Simulation summary

With HSEsol+SOC, we obtain for OsP4Ru (110) (P2/m, No. 10) (12.6 Å film) (remark: doubtful) a work function of 5.01 eV. Calculations on a free-standing 2D crystal of C2F3Sc4 (P-3m1, No. 164) (1 layer) with rVV10 yield an energy of cleavage of 0.33 J/m^2.